With HSE06, we obtain for InSnIBr2 [C2/m] an average volume per atom of 40.7 Å³/atom. Calculations on MgLa2FeSe6 [R-3] with PBEsol yield a ΔH_f of -1.21 eV per atom. With HSE06, we obtain for rock salt titanium carbide [Fm-3m] (+1.5% strain applied along the [110] axis) a lowest ω_opt(Γ) (< 0 if imaginary) of 503.7 1/cm. With r2SCAN, we obtain for Pt2CuAl [I4/mmm] a computed band gap of 0.00 eV. With PET-OMAD-S (machine-learned potential), we obtain for NbMo [Imma] a G_VRH of 65.64 GPa, a VRH Young's modulus of 177.6 GPa, an energy per atom referenced to the CsCl-type structure of 0.43 meV per atom, a Hill-averaged Poisson ratio of 0.353, a speed of sound (longitudinal, polycrystalline) of 5.484 km s⁻¹ and a speed of sound (shear waves, polycrystal) of 2.615 km s⁻¹. With PBEsol, we obtain for Ba4SnGeSeS7 [P1] a computed band gap of 1.96 eV. Calculations on Sr2ScNbO6 [C2/m] with MACE-MPA-0+D3(BJ) (machine-learned potential) yield a ΔH_f of -3.33 eV per atom. With r2SCAN, we obtain for TaNb3C3 [R3m] (remark: doubtful) an electrical resistivity at 300 K of 92.8 μΩ cm. Calculations on ZrAuAl2 [P4/mmm] with PBEsol yield a lowest ω_opt(Γ) (< 0 if imaginary) of 88.30 1/cm. Calculations on GeBi4STe6 [P-3m1] with rVV10 (remark: without LO-TO splitting) yield a highest Γ-point phonon frequency of 195 1/cm. With PBEsol, we obtain for TiPd2 [I4/mmm] (-2% strain applied along the [001] axis) (remark: without LO-TO splitting) a highest Γ-point phonon frequency of 220 1/cm. Calculations on HgZnSeS [Cc] with MS-B86bl (remark: doubtful: it includes the strain energy of another functional's geometry) yield a HgZnS2–HgZnSe2 mixing energy (I-42d endmembers as reference) of 4.006 meV per atom.